Calculated properties

formula	symmetry	case	method	net spin magnetic moment per cell [μB]	largest local magnetic moment (spin contribution) [μB]
AlAs (aluminium arsenide)	I-4m2	neutral arsenic vacancy (VAs), under +1.5% of biaxial strain in the (001) plane, 32-atom cell	PBE	0.981	0.038